Calculated properties

dried amorphous SiO$_{2}$ substrate with exposed, strained silicon sites and 1.4 × 10¹⁴ free OH groups per cm², O atom (in CH3O; bonded to C, and to Si of the surface) of reacted SiPh(OMe)3 (split into C8H11O2Si (on O) and CH3O (on Si)), coverage 0.69 per nm²
functional: HSE06 ΔSCF on r²SCAN+rVV10 geometries
remark: its lab check passed, but had no case like this; one small patch, and a learned potential made the glass; the surface is metastable, as it has a lower form; other products may be lower
O 1s XPS peak position on a binding-energy scale zeroed at the adsorbate-free surface's vacuum level and calibrated with one measured line: 537.41 eV
E$_{B}$(O 1s) − E$_{B}$(substrate O 1s): -0.75 eV